Relaxed structures from a DFT study of Ni on Al's site at the 1/2⟨110⟩ 60° dislocation in Al (Fm-3m)

They can include metastable forms and reference structures, such as a clean host or a free molecule. Learned potentials proposed many of the starting structures, and made any amorphous part.

The defect in the dipole's cell (Al629Ni), relaxed in PBEsol with the first 429 atoms held:
630
Lattice="43.3893 0 -0.7098 1.2841 27.7781 0.7352 0 0 8.5178" pbc="T T T"
Al 25.912 0.876 -0.267
Al 20.826 1.059 -0.305
Al 22.583 3.271 -0.233
Al 24.313 5.518 -0.17
Al 21.109 7.94 -0.125
Al 22.811 10.21 -0.08
Al 24.48 12.485 -0.044
Al 26.127 14.764 -0.018
Al 29.335 19.42 0.063
Al 27.115 21.808 0.186
Al 3.698 10.674 0.251
Al 32.484 21.824 0.323
Al 28.861 24.051 0.342
Al 23.665 24.211 0.286
Al 25.457 26.413 0.371
Al 30.59 26.328 0.469
Al 34.118 24.101 0.629
Al 2.873 1.386 0.794
Al 4.491 3.717 0.83
Al 37.713 21.954 0.808
Al 39.265 24.295 0.781
Al 44.328 24.488 0.819
Al 41.233 19.77 0.943
Al 42.745 22.14 0.854
Al 8.019 1.49 0.991
Al 23.372 0.953 1.127
Al 18.273 1.177 1.109
Al 13.153 1.408 1.09
Al 9.747 3.768 1.118
Al 6.125 5.994 1.135
Al 36.403 19.545 1.119
Al 25.104 3.194 1.203
Al 20.053 3.373 1.179
Al 14.944 3.61 1.175
Al 21.814 5.596 1.242
Al 16.768 5.804 1.251
Al 11.492 6.012 1.274
Al 23.559 7.853 1.292
Al 18.676 8.045 1.302
Al 13.914 8.303 1.338
Al 9.278 8.399 1.398
Al 20.391 10.314 1.353
Al 15.6 10.571 1.396
Al 22.07 12.585 1.393
Al 17.28 12.84 1.433
Al 23.725 14.857 1.426
Al 31.666 19.453 1.421
Al 10.841 10.766 1.463
Al 12.485 13.056 1.479
Al 18.94 15.113 1.468
Al 14.131 15.335 1.505
Al 9.285 15.421 1.545
Al 25.39 17.122 1.455
Al 20.624 17.385 1.509
Al 15.8 17.611 1.541
Al 27.021 19.411 1.516
Al 2.543 26.828 1.519
Al 4.59 8.361 1.597
Al 6.091 10.733 1.584
Al 7.673 13.087 1.55
Al 4.438 15.35 1.617
Al 1.169 17.57 1.647
Al 6.042 17.709 1.586
Al 10.927 17.733 1.557
Al 22.338 19.655 1.564
Al 2.744 19.945 1.594
Al 17.502 19.881 1.586
Al 12.593 20.028 1.586
Al 7.667 20.05 1.58
Al 29.827 21.796 1.633
Al 24.432 21.901 1.617
Al 19.306 22.127 1.638
Al 4.342 22.299 1.57
Al 14.298 22.302 1.631
Al 9.317 22.37 1.6
Al 5.97 24.639 1.578
Al 7.621 26.969 1.622
Al 2.851 12.971 1.67
Al 26.252 24.1 1.717
Al 21.102 24.333 1.704
Al 16.026 24.549 1.694
Al 10.992 24.67 1.651
Al 12.698 26.944 1.728
Al 28.019 26.343 1.823
Al 22.895 26.523 1.777
Al 17.784 26.762 1.766
Al 31.489 24.067 1.857
Al 35.144 21.873 2.079
Al 36.709 24.197 2.152
Al 41.802 24.394 2.223
Al 5.437 1.463 2.298
Al 43.678 19.864 2.326
Al 40.24 22.048 2.268
Al 7.12 3.751 2.441
Al 42.132 17.473 2.403
Al 38.805 19.665 2.425
Al 20.826 1.059 2.534
Al 15.714 1.298 2.523
Al 10.59 1.477 2.476
Al 25.912 0.876 2.572
Al 22.583 3.271 2.606
Al 17.508 3.488 2.596
Al 12.357 3.721 2.583
Al 24.312 5.518 2.669
Al 19.304 5.694 2.663
Al 14.176 5.92 2.684
Al 8.78 6.023 2.666
Al 21.109 7.94 2.714
Al 16.274 8.166 2.736
Al 34.022 19.457 2.706
Al 11.592 8.408 2.785
Al 22.811 10.21 2.76
Al 17.988 10.436 2.791
Al 13.221 10.698 2.846
Al 24.48 12.485 2.796
Al 19.672 12.708 2.832
Al 26.127 14.764 2.822
Al 27.771 17.053 2.838
Al 6.946 8.365 2.88
Al 8.466 10.761 2.934
Al 14.886 12.964 2.875
Al 10.078 13.096 2.929
Al 21.332 14.981 2.868
Al 16.541 15.235 2.907
Al 11.711 15.399 2.942
Al 23.012 17.25 2.905
Al 18.22 17.507 2.947
Al 29.335 19.42 2.902
Al 5.264 13.044 3.023
Al 6.861 15.402 2.995
Al 3.602 17.651 3.031
Al 8.484 17.739 2.988
Al 13.367 17.689 2.969
Al 24.698 19.518 2.963
Al 19.935 19.776 2.998
Al 5.204 20.01 3.003
Al 15.051 19.967 3.008
Al 10.131 20.057 3.002
Al 27.115 21.808 3.026
Al 1.852 22.226 2.984
Al 6.83 22.35 3.002
Al 11.806 22.353 3.037
Al 3.457 24.572 2.968
Al 8.481 24.676 3.034
Al 5.082 26.911 2.983
Al 3.698 10.674 3.091
Al 2.017 15.271 3.087
Al 21.842 22.017 3.05
Al 16.796 22.224 3.058
Al 23.665 24.211 3.125
Al 18.557 24.448 3.121
Al 13.506 24.626 3.097
Al 10.161 26.978 3.105
Al 32.484 21.824 3.162
Al 28.861 24.051 3.181
Al 25.457 26.413 3.21
Al 20.337 26.644 3.191
Al 15.237 26.868 3.173
Al 30.59 26.328 3.308
Al 34.118 24.101 3.468
Al 2.873 1.386 3.633
Al 37.713 21.954 3.647
Al 39.265 24.295 3.62
Al 4.491 3.717 3.669
Al 42.745 22.14 3.694
Al 44.328 24.488 3.658
Al 8.019 1.49 3.83
Al 41.233 19.77 3.782
Al 18.273 1.177 3.948
Al 13.153 1.408 3.929
Al 23.372 0.953 3.966
Al 25.104 3.194 4.042
Al 20.053 3.373 4.018
Al 14.944 3.61 4.014
Al 9.747 3.768 3.958
Al 6.125 5.994 3.974
Al 36.403 19.545 3.958
Al 21.814 5.596 4.082
Al 16.768 5.804 4.09
Al 11.492 6.012 4.114
Al 23.559 7.853 4.131
Al 18.676 8.045 4.142
Al 13.914 8.303 4.177
Al 9.278 8.399 4.238
Al 20.391 10.314 4.192
Al 15.6 10.571 4.235
Al 22.07 12.585 4.233
Al 10.841 10.766 4.302
Al 17.28 12.84 4.272
Al 12.485 13.056 4.318
Al 23.725 14.857 4.265
Al 18.94 15.113 4.308
Al 14.131 15.335 4.344
Al 25.39 17.122 4.294
Al 20.624 17.385 4.349
Al 31.666 19.453 4.26
Al 4.59 8.361 4.436
Al 6.091 10.733 4.423
Al 7.673 13.087 4.389
Al 9.285 15.421 4.384
Al 15.8 17.611 4.38
Al 6.042 17.709 4.425
Al 10.927 17.733 4.397
Al 27.021 19.411 4.355
Al 22.338 19.655 4.403
Al 2.744 19.945 4.433
Al 17.502 19.881 4.426
Al 12.593 20.028 4.425
Al 7.667 20.05 4.419
Al 4.342 22.299 4.409
Al 9.317 22.37 4.44
Al 5.97 24.639 4.417
Al 2.543 26.828 4.358
Al 2.851 12.971 4.509
Al 4.438 15.35 4.456
Al 1.169 17.57 4.487
Al 29.827 21.796 4.472
Al 24.432 21.901 4.456
Al 19.306 22.127 4.477
Al 14.298 22.302 4.47
Al 21.102 24.333 4.543
Al 16.026 24.549 4.533
Al 10.992 24.67 4.49
Al 7.621 26.969 4.461
Al 26.252 24.1 4.556
Al 22.895 26.523 4.617
Al 17.784 26.762 4.605
Al 12.698 26.944 4.567
Al 31.489 24.067 4.696
Al 28.019 26.343 4.662
Al 35.144 21.873 4.918
Al 36.709 24.197 4.991
Al 5.437 1.463 5.137
Al 40.24 22.048 5.107
Al 41.802 24.394 5.062
Al 42.132 17.473 5.243
Al 43.678 19.864 5.165
Al 10.59 1.477 5.316
Al 7.12 3.751 5.281
Al 38.805 19.665 5.265
Al 25.912 0.876 5.411
Al 20.826 1.059 5.374
Al 15.714 1.298 5.362
Al 22.583 3.271 5.445
Al 17.508 3.488 5.436
Al 12.357 3.721 5.422
Al 24.312 5.518 5.508
Al 19.304 5.694 5.502
Al 14.176 5.92 5.523
Al 8.78 6.023 5.506
Al 34.022 19.457 5.545
Al 21.109 7.94 5.553
Al 16.274 8.166 5.576
Al 11.592 8.408 5.624
Al 22.811 10.21 5.599
Al 17.988 10.436 5.63
Al 24.48 12.485 5.635
Al 6.946 8.365 5.72
Al 13.221 10.698 5.685
Al 19.672 12.708 5.671
Al 14.886 12.964 5.714
Al 26.127 14.764 5.661
Al 21.332 14.981 5.707
Al 16.541 15.235 5.746
Al 27.771 17.053 5.677
Al 23.012 17.25 5.744
Al 29.335 19.42 5.742
Al 8.466 10.761 5.773
Al 10.078 13.096 5.768
Al 6.861 15.402 5.835
Al 11.711 15.399 5.781
Al 18.22 17.507 5.787
Al 8.484 17.739 5.827
Al 13.367 17.689 5.809
Al 24.698 19.518 5.802
Al 19.935 19.776 5.837
Al 5.204 20.01 5.842
Al 15.051 19.967 5.847
Al 10.131 20.057 5.841
Al 1.852 22.226 5.823
Al 6.83 22.35 5.841
Al 3.457 24.572 5.807
Al 5.082 26.911 5.823
Al 3.698 10.674 5.93
Al 5.264 13.044 5.863
Al 2.017 15.271 5.926
Al 3.602 17.651 5.871
Al 27.115 21.808 5.865
Al 21.842 22.017 5.889
Al 16.796 22.224 5.897
Al 11.806 22.353 5.877
Al 13.506 24.626 5.936
Al 8.481 24.676 5.873
Al 10.161 26.978 5.945
Al 32.484 21.824 6.002
Al 28.861 24.051 6.02
Al 23.665 24.211 5.965
Al 18.557 24.448 5.96
Al 25.457 26.413 6.049
Al 20.337 26.644 6.031
Al 15.237 26.868 6.012
Al 30.59 26.328 6.147
Al 34.118 24.101 6.307
Al 2.873 1.386 6.472
Al 4.491 3.717 6.508
Al 37.713 21.954 6.486
Al 42.745 22.14 6.533
Al 39.265 24.295 6.459
Al 44.328 24.488 6.497
Al 41.233 19.77 6.622
Al 8.019 1.49 6.669
Al 23.372 0.953 6.806
Al 18.273 1.177 6.787
Al 13.153 1.408 6.769
Al 9.747 3.768 6.797
Al 6.125 5.994 6.814
Al 36.403 19.545 6.797
Al 25.104 3.194 6.882
Al 20.053 3.373 6.858
Al 14.944 3.61 6.853
Al 21.814 5.596 6.921
Al 16.768 5.804 6.929
Al 11.493 6.012 6.953
Al 23.559 7.853 6.971
Al 18.676 8.045 6.981
Al 13.914 8.303 7.016
Al 20.391 10.314 7.032
Al 9.278 8.399 7.077
Al 15.6 10.571 7.074
Al 10.841 10.766 7.142
Al 22.07 12.585 7.072
Al 17.28 12.84 7.112
Al 23.725 14.857 7.105
Al 18.94 15.113 7.147
Al 25.39 17.122 7.134
Al 31.666 19.453 7.1
Al 7.673 13.087 7.228
Al 12.485 13.056 7.157
Al 14.131 15.335 7.183
Al 9.285 15.421 7.223
Al 20.624 17.385 7.188
Al 15.8 17.611 7.219
Al 10.927 17.733 7.236
Al 27.021 19.411 7.194
Al 22.338 19.655 7.243
Al 4.342 22.299 7.248
Al 2.543 26.828 7.197
Al 4.59 8.361 7.275
Al 6.091 10.733 7.262
Al 2.851 12.971 7.348
Al 4.438 15.35 7.295
Al 1.169 17.57 7.326
Al 6.042 17.709 7.265
Al 2.744 19.945 7.273
Al 17.502 19.881 7.265
Al 12.593 20.028 7.264
Al 7.667 20.05 7.258
Al 29.827 21.796 7.312
Al 24.432 21.901 7.295
Al 19.306 22.127 7.316
Al 14.298 22.302 7.31
Al 9.317 22.37 7.279
Al 5.97 24.639 7.256
Al 10.992 24.67 7.33
Al 7.621 26.969 7.301
Al 26.252 24.1 7.396
Al 21.102 24.333 7.382
Al 16.026 24.549 7.372
Al 17.784 26.762 7.445
Al 12.698 26.944 7.406
Al 31.489 24.067 7.536
Al 28.019 26.343 7.502
Al 22.895 26.523 7.456
Al 35.144 21.873 7.758
Al 36.709 24.197 7.831
Al 40.24 22.048 7.947
Al 41.802 24.394 7.901
Al 5.437 1.463 7.977
Al 43.678 19.864 8.005
Al 7.12 3.751 8.12
Al 42.132 17.473 8.082
Al 38.805 19.665 8.104
Al 15.714 1.298 8.202
Al 10.59 1.477 8.155
Al 17.508 3.488 8.275
Al 12.357 3.721 8.262
Al 19.304 5.694 8.341
Al 8.78 6.023 8.345
Al 14.176 5.92 8.362
Al 16.274 8.166 8.415
Al 34.022 19.457 8.385
Al 11.592 8.408 8.464
Al 17.988 10.436 8.47
Al 13.221 10.698 8.524
Al 19.672 12.708 8.511
Al 21.332 14.981 8.546
Al 27.771 17.053 8.516
Al 6.946 8.365 8.559
Al 8.466 10.761 8.613
Al 14.886 12.964 8.553
Al 10.078 13.096 8.607
Al 16.541 15.235 8.586
Al 11.711 15.399 8.621
Al 23.012 17.25 8.583
Al 18.22 17.507 8.626
Al 13.367 17.689 8.648
Al 24.698 19.518 8.641
Al 3.457 24.572 8.647
Al 5.264 13.044 8.702
Al 6.861 15.402 8.674
Al 3.602 17.651 8.71
Al 8.484 17.739 8.667
Al 19.935 19.776 8.677
Al 5.204 20.01 8.681
Al 15.051 19.967 8.687
Al 10.131 20.057 8.68
Al 21.842 22.017 8.728
Al 1.852 22.226 8.663
Al 16.796 22.224 8.737
Al 6.83 22.35 8.681
Al 11.806 22.353 8.716
Al 8.481 24.676 8.713
Al 5.082 26.911 8.662
Al 2.017 15.271 8.766
Al 18.557 24.448 8.8
Al 13.506 24.626 8.776
Al 10.161 26.978 8.784
Al 20.337 26.644 8.87
Al 15.237 26.868 8.852
Al 42.275 10.45 -0.296
Al 39.006 12.64 -0.262
Al 30.993 0.853 -0.163
Al 27.622 3.15 -0.19
Al 35.868 7.872 -0.205
Al 40.743 8.046 -0.202
Al 37.444 10.249 -0.177
Al 34.182 12.443 -0.166
Al 36.066 0.996 -0.062
Al 32.645 3.185 -0.12
Al 37.662 3.349 -0.075
Al 29.302 5.451 -0.142
Al 34.267 5.52 -0.104
Al 39.227 5.693 -0.115
Al 26.025 7.791 -0.125
Al 30.967 7.771 -0.125
Al 27.69 10.083 -0.095
Al 32.593 10.093 -0.137
Al 29.331 12.394 -0.084
Al 30.944 14.727 -0.087
Al 41.148 1.192 -0.002
Al 42.727 3.525 -0.033
Al 2.204 8.272 0.344
Al 0.891 5.865 0.651
Al 35.737 26.433 0.667
Al 40.841 26.637 0.753
Al 42.99 15.171 1.013
Al 39.717 17.364 1.042
Al 41.417 12.751 1.095
Al 38.168 14.942 1.142
Al 28.451 0.842 1.194
Al 43.18 8.151 1.163
Al 39.866 10.338 1.189
Al 36.589 12.541 1.215
Al 34.915 17.136 1.21
Al 33.531 0.912 1.316
Al 30.135 3.148 1.266
Al 35.156 3.251 1.329
Al 26.812 5.468 1.263
Al 31.785 5.475 1.297
Al 36.74 5.619 1.315
Al 41.745 5.77 1.319
Al 28.497 7.763 1.298
Al 33.438 7.806 1.299
Al 38.291 7.958 1.26
Al 25.247 10.13 1.331
Al 30.142 10.078 1.312
Al 35.023 10.139 1.265
Al 31.757 12.404 1.304
Al 33.354 14.757 1.276
Al 38.6 1.102 1.391
Al 40.187 3.436 1.365
Al 26.903 12.42 1.358
Al 28.535 14.722 1.372
Al 30.147 17.055 1.367
Al 1.293 10.567 1.762
Al 33.173 26.356 2.002
Al 1.899 3.62 2.146
Al 38.293 26.536 2.141
Al 0.313 1.29 2.158
Al 3.459 5.945 2.213
Al 43.388 26.734 2.197
Al 43.828 12.868 2.448
Al 42.279 10.449 2.549
Al 40.578 15.058 2.495
Al 37.314 17.245 2.538
Al 27.622 3.15 2.649
Al 40.749 8.045 2.649
Al 37.443 10.248 2.645
Al 39.006 12.641 2.58
Al 35.76 14.839 2.633
Al 30.992 0.853 2.678
Al 32.644 3.184 2.722
Al 29.302 5.451 2.702
Al 34.266 5.518 2.719
Al 39.228 5.694 2.745
Al 26.024 7.791 2.714
Al 30.968 7.771 2.727
Al 27.691 10.084 2.741
Al 32.592 10.094 2.725
Al 34.18 12.445 2.688
Al 30.944 14.727 2.749
Al 32.525 17.079 2.715
Al 36.066 0.998 2.783
Al 41.148 1.192 2.834
Al 37.66 3.353 2.776
Al 42.727 3.526 2.806
Al 35.868 7.87 2.771
Al 29.331 12.394 2.755
Al 2.203 8.272 3.182
Al 0.889 5.866 3.487
Al 35.737 26.434 3.506
Al 40.84 26.636 3.592
Al 41.417 12.749 3.935
Al 42.989 15.169 3.854
Al 39.717 17.361 3.883
Al 28.454 0.844 4.034
Al 43.187 8.153 4.004
Al 39.845 10.329 4.031
Al 38.167 14.942 3.981
Al 30.138 3.152 4.105
Al 26.807 5.466 4.102
Al 31.811 5.484 4.142
Al 28.49 7.762 4.139
Al 38.259 7.949 4.136
Al 35.032 10.101 4.143
Al 31.754 12.413 4.144
Al 36.59 12.517 4.059
Al 33.353 14.765 4.117
Al 34.915 17.141 4.05
Al 33.537 0.915 4.156
Al 38.6 1.095 4.231
Al 35.159 3.278 4.173
Al 40.192 3.426 4.203
Al 36.733 5.663 4.193
Al 41.754 5.772 4.158
Al 33.488 7.813 4.178
Al 25.246 10.131 4.17
Al 30.133 10.078 4.151
Al 26.903 12.418 4.198
Al 28.537 14.721 4.211
Al 30.148 17.056 4.205
Al 1.297 10.569 4.603
Al 33.176 26.36 4.841
Al 0.31 1.29 4.997
Al 1.896 3.622 4.984
Al 38.292 26.531 4.98
Al 43.388 26.734 5.036
Al 3.461 5.945 5.052
Al 43.829 12.867 5.288
Al 40.575 15.052 5.334
Al 42.272 10.448 5.386
Al 39.001 12.631 5.417
Al 37.313 17.245 5.378
Al 30.999 0.859 5.516
Al 27.62 3.151 5.488
Al 29.306 5.452 5.539
Ni 35.901 7.859 5.527
Al 40.739 8.045 5.483
Al 37.401 10.178 5.493
Al 34.182 12.437 5.521
Al 35.761 14.834 5.47
Al 36.066 1.004 5.619
Al 32.657 3.198 5.561
Al 37.659 3.359 5.608
Al 42.728 3.525 5.645
Al 34.326 5.591 5.567
Al 39.266 5.67 5.575
Al 26.021 7.792 5.554
Al 30.975 7.772 5.559
Al 27.69 10.083 5.582
Al 32.561 10.115 5.554
Al 29.33 12.395 5.594
Al 30.944 14.727 5.589
Al 32.523 17.083 5.556
Al 41.147 1.191 5.675
Al 2.207 8.271 6.022
Al 0.889 5.867 6.327
Al 35.738 26.433 6.344
Al 40.842 26.633 6.431
Al 42.988 15.168 6.692
Al 39.716 17.361 6.721
Al 43.186 8.154 6.841
Al 41.416 12.748 6.774
Al 38.166 14.94 6.821
Al 28.454 0.844 6.872
Al 30.137 3.151 6.944
Al 26.808 5.466 6.941
Al 33.479 7.813 6.937
Al 38.244 7.95 6.897
Al 35.037 10.089 6.9
Al 39.841 10.329 6.862
Al 36.591 12.514 6.888
Al 34.916 17.141 6.888
Al 33.535 0.914 6.994
Al 35.157 3.274 7.003
Al 40.191 3.428 7.045
Al 31.81 5.483 6.971
Al 36.734 5.653 6.953
Al 41.753 5.772 6.998
Al 28.491 7.762 6.976
Al 25.247 10.13 7.01
Al 30.133 10.077 6.991
Al 26.904 12.418 7.037
Al 31.754 12.413 6.983
Al 33.353 14.765 6.954
Al 30.147 17.056 7.045
Al 38.602 1.095 7.068
Al 28.537 14.721 7.051
Al 1.296 10.57 7.44
Al 33.175 26.36 7.679
Al 0.311 1.29 7.837
Al 1.896 3.622 7.823
Al 38.293 26.531 7.818
Al 3.462 5.944 7.892
Al 43.387 26.733 7.876
Al 43.828 12.868 8.128
Al 40.578 15.057 8.173
Al 37.314 17.245 8.216
Al 35.762 14.838 8.306
Al 32.524 17.079 8.395

The defect in the perfect supercell (Al242Ni), relaxed in PBEsol with the first 39 atoms held:
243
Lattice="22.1298 0 1.4196 12.2943 20.8642 1.4196 0 0 8.5178" pbc="T T T"
Al 7.377 6.955 1.42
Al 9.016 9.273 1.42
Al 8.196 4.637 2.839
Al 9.836 6.955 2.839
Al 6.557 9.273 2.839
Al 11.475 9.273 2.839
Al 26.228 9.273 2.839
Al 18.032 11.591 2.839
Al 22.949 11.591 2.839
Al 19.671 13.91 2.839
Al 21.31 16.228 2.839
Al 7.377 6.955 4.259
Al 9.016 9.273 4.259
Al 20.491 11.591 4.259
Al 22.13 13.91 4.259
Al 8.196 4.637 5.679
Al 9.836 6.955 5.679
Al 6.557 9.273 5.679
Al 11.475 9.273 5.679
Al 26.228 9.273 5.679
Al 18.032 11.591 5.679
Al 22.949 11.591 5.679
Al 19.671 13.91 5.679
Al 21.31 16.228 5.679
Al 7.377 6.955 7.098
Al 9.016 9.273 7.098
Al 20.491 11.591 7.098
Al 22.13 13.91 7.098
Al 8.196 4.637 8.518
Al 9.836 6.955 8.518
Al 6.557 9.273 8.518
Al 11.475 9.273 8.518
Al 26.228 9.273 8.518
Al 18.032 11.591 8.518
Al 22.949 11.591 8.518
Al 19.671 13.91 8.518
Al 21.31 16.228 8.518
Al 20.491 11.591 9.937
Al 22.13 13.91 9.937
Al 2.435 0.003 1.413
Al 7.372 0.001 1.421
Al 18.879 2.246 1.384
Al 4.09 2.318 1.417
Al 9.015 2.318 1.42
Al 13.938 2.312 1.42
Al 5.734 4.636 1.42
Al 10.658 4.631 1.419
Al 15.577 4.632 1.421
Al 17.217 6.947 1.418
Al 12.298 6.951 1.419
Al 13.933 9.273 1.42
Al 10.652 11.594 1.419
Al 15.573 11.592 1.42
Al 12.289 13.919 1.418
Al 13.929 16.233 1.421
Al 4.901 0.004 2.839
Al 9.84 -0.001 2.84
Al 19.671 0 2.772
Al 1.635 2.319 2.841
Al 6.552 2.318 2.839
Al 11.479 2.312 2.841
Al 16.42 2.299 2.828
Al 21.314 2.322 2.849
Al 3.273 4.634 2.84
Al 13.119 4.631 2.84
Al 18.039 4.612 2.834
Al 22.948 4.633 2.839
Al 19.674 6.946 2.837
Al 4.916 6.955 2.84
Al 14.756 6.95 2.842
Al 24.587 6.952 2.839
Al 16.396 9.268 2.841
Al 21.314 9.268 2.84
Al 8.194 11.596 2.841
Al 13.112 11.597 2.841
Al 27.867 11.595 2.838
Al 9.834 13.919 2.837
Al 14.748 13.915 2.841
Al 24.594 13.912 2.838
Al 29.509 13.918 2.838
Al 16.386 16.235 2.838
Al 26.235 16.235 2.838
Al 11.467 16.252 2.834
Al 31.148 16.259 2.835
Al 22.951 18.545 2.839
Al 13.088 18.565 2.829
Al 18.026 18.551 2.84
Al 27.896 18.558 2.834
Al 32.756 18.62 2.801
Al 24.599 20.859 2.837
Al 29.583 20.861 2.799
Al 2.433 0.004 4.266
Al 7.372 0.001 4.258
Al 22.096 0.009 4.26
Al 4.089 2.319 4.263
Al 9.016 2.318 4.259
Al 13.95 2.314 4.259
Al 18.869 2.289 4.26
Al 5.734 4.636 4.258
Al 10.656 4.635 4.261
Al 15.58 4.622 4.258
Al 20.489 4.631 4.26
Al 17.219 6.939 4.26
Al 22.13 6.949 4.259
Al 12.296 6.953 4.26
Al 13.935 9.271 4.259
Al 18.852 9.268 4.259
Al 23.773 9.272 4.258
Al 10.655 11.596 4.259
Al 15.572 11.593 4.259
Al 25.409 11.591 4.258
Al 12.288 13.925 4.259
Al 17.212 13.912 4.258
Al 27.049 13.913 4.258
Al 13.927 16.243 4.26
Al 18.85 16.23 4.257
Al 23.772 16.229 4.26
Al 28.688 16.233 4.256
Al 20.49 18.547 4.259
Al 25.418 18.546 4.255
Al 30.322 18.542 4.266
Al 15.557 18.55 4.259
Al 27.073 20.86 4.252
Al 4.908 0.005 5.681
Al 9.841 -0.001 5.678
Al 19.671 0 5.747
Al 1.611 2.306 5.684
Al 6.555 2.32 5.679
Al 11.48 2.313 5.678
Al 16.419 2.299 5.688
Al 21.315 2.322 5.672
Al 3.272 4.63 5.68
Al 13.12 4.63 5.679
Al 18.039 4.612 5.684
Al 22.948 4.632 5.682
Al 14.758 6.949 5.677
Al 19.673 6.945 5.681
Al 4.913 6.953 5.68
Al 24.587 6.952 5.68
Al 16.395 9.268 5.677
Al 21.313 9.268 5.677
Al 8.193 11.596 5.678
Al 13.111 11.596 5.677
Al 27.863 11.592 5.679
Al 9.833 13.918 5.681
Al 14.751 13.914 5.676
Al 24.591 13.909 5.678
Al 29.507 13.915 5.678
Al 16.387 16.233 5.678
Al 26.233 16.231 5.678
Al 31.148 16.233 5.678
Al 11.468 16.252 5.684
Al 22.954 18.547 5.679
Al 27.871 18.546 5.678
Al 13.087 18.565 5.689
Al 18.027 18.552 5.677
Al 32.768 18.575 5.677
Al 24.605 20.861 5.679
Al 29.541 20.855 5.678
Al 2.428 0.003 7.099
Al 7.375 0.001 7.098
Al 22.053 0.003 7.139
Al 18.88 2.244 7.137
Al 4.085 2.315 7.099
Al 9.016 2.318 7.098
Al 13.939 2.312 7.098
Al 5.736 4.635 7.099
Al 10.657 4.631 7.098
Al 15.578 4.631 7.098
Al 20.489 4.605 7.103
Al 17.218 6.945 7.1
Al 22.127 6.947 7.099
Al 12.298 6.952 7.099
Al 13.933 9.272 7.098
Al 18.855 9.27 7.099
Al 23.77 9.27 7.099
Al 10.652 11.594 7.1
Al 15.573 11.591 7.097
Al 25.409 11.592 7.099
Al 12.289 13.918 7.099
Al 17.209 13.913 7.099
Al 27.05 13.912 7.098
Al 13.929 16.233 7.097
Al 18.849 16.233 7.099
Al 23.772 16.229 7.098
Al 28.689 16.232 7.099
Al 20.491 18.547 7.098
Al 25.416 18.547 7.101
Al 30.323 18.542 7.089
Al 15.568 18.552 7.098
Al 27.072 20.861 7.105
Al 4.907 0.004 8.517
Al 9.837 0 8.518
Ni 19.67 0.002 8.523
Al 21.264 2.247 8.52
Al 1.612 2.305 8.515
Al 6.555 2.32 8.518
Al 11.48 2.313 8.518
Al 16.383 2.321 8.519
Al 3.272 4.629 8.518
Al 13.119 4.631 8.517
Al 18.041 4.606 8.518
Al 22.939 4.618 8.519
Al 19.674 6.941 8.518
Al 24.583 6.947 8.519
Al 4.913 6.954 8.518
Al 14.758 6.95 8.518
Al 16.394 9.269 8.518
Al 21.312 9.269 8.518
Al 8.195 11.595 8.517
Al 13.113 11.595 8.518
Al 27.868 11.595 8.518
Al 9.832 13.923 8.518
Al 14.749 13.914 8.518
Al 24.593 13.911 8.518
Al 29.509 13.918 8.518
Al 16.387 16.233 8.519
Al 26.234 16.235 8.517
Al 11.466 16.258 8.518
Al 31.148 16.258 8.521
Al 13.123 18.544 8.517
Al 22.951 18.545 8.518
Al 18.026 18.552 8.518
Al 27.895 18.559 8.521
Al 24.599 20.861 8.519
Al 32.757 18.618 8.554
Al 29.58 20.861 8.557
Al 22.056 0.004 9.899
Al 20.488 4.606 9.935
Al 22.128 6.946 9.938
Al 18.855 9.271 9.936
Al 23.769 9.269 9.937
Al 25.409 11.593 9.937
Al 17.209 13.913 9.936
Al 27.054 13.918 9.936
Al 18.849 16.234 9.937
Al 23.77 16.23 9.937
Al 28.698 16.247 9.937
Al 20.49 18.547 9.938
Al 25.421 18.55 9.937
Al 15.567 18.552 9.938
Al 30.373 18.617 9.936
Al 27.079 20.862 9.937
